{"compound": "an O vacancy in amorphous In-Ga-Zn oxide (In:Ga:Zn = 4:1:1)", "system": "174-atom sample no. 1", "method": "r²SCAN", "remark": "a learned potential made the glass; not checked against measurements", "long-range Em from the lowest-energy site in the +2 charge state [eV]": 1.42}
{"compound": "vacant O site in amorphous In–Ga–Zn oxide (In:Ga:Zn = 1:3:2)", "system": "168-atom sample no. 4", "method": "HSE06", "remark": "a learned potential made the glass; not checked against measurements; corrected for the glass's own relaxation", "long-range Em from the lowest-energy site in the +2 charge state [eV]": 1.56}